InAl<sub>3</sub>P<sub>4</sub> [P-43m, cubic], point defect Ca<sub>Al</sub>, ordered alloy by DD-RSH-CAM (remark: this charge state isn't settled) -> r<sub>min</sub>(Ca–P), charge state q = +1 2.71 Å, displacement of Ca from the lattice site in charge state +1 0.30 Å, r<sub>min</sub>(Ca–P), charge state q = 0 2.69 Å, displacement of Ca from the lattice site in charge state 0 0.27 Å, r<sub>min</sub>(Ca–P), charge state q = -1 2.68 Å, displacement of Ca from the lattice site in charge state -1 0.03 Å